Computed values

SnCaO3 in I4/mcm by r²SCAN -> Sn–O nearest-neighbor distance 2.03 angstrom, Ca–O nearest-neighbor distance 2.46 angstrom